2H-SiC, (10-10) slab, 10.7-Å-thick slab passivated with hydrogen | PET-OMAD-S (machine-learned potential) | γ (relative to bulk and molecular H2) -0.025 J/m^2